{"formula": "Mg-MOF-74 with Ni substituted at 2 of the six metal sites and Cl on the linker rings", "xc": "PBE-D4", "energy released on binding PH3 [kJ/mol]": 104, "mass per unit volume [g/cc]": 1.27, "maximum diameter of a sphere that can be included [Å]": 9.37, "diameter of the largest sphere that can pass through the pores [Å]": 7.9}